Simulation summary

According to r2SCAN+rVV10, an unsupported (111) nanosheet comprising 5 cationic layers of orthorhombic Pca21-HfO$_2$ (c as the polar axis, uptake of 3 HCl per surface in a 45 Å² cell) (remark: not checked against measurements) has an ECoN in cation layer 1 (numbered from the positive face of the polarization) of 6.5, an ECoN in cation layer 2 (numbered from the positive face of the polarization) of 6.8, an ECoN in cation layer 3 (numbered from the positive face of the polarization) of 6.6, an ECoN in cation layer 4 (numbered from the positive face of the polarization) of 6.4 and an ECoN in cation layer 5 (numbered from the positive face of the polarization) of 6.3.

According to r2SCAN+rVV10, an unsupported (111) nanosheet comprising 5 cationic layers of orthorhombic Pca21-ZrO$_2$ (c as the polar axis, uptake of 3 NH$_3$ per surface in a 46 Å² cell) (remark: not checked against measurements) has an ECoN in cation layer 1 (numbered from the positive face of the polarization) of 6.3, an ECoN in cation layer 2 (numbered from the positive face of the polarization) of 6.7, an ECoN in cation layer 3 (numbered from the positive face of the polarization) of 6.6, an ECoN in cation layer 4 (numbered from the positive face of the polarization) of 6.6 and an ECoN in cation layer 5 (numbered from the positive face of the polarization) of 6.5.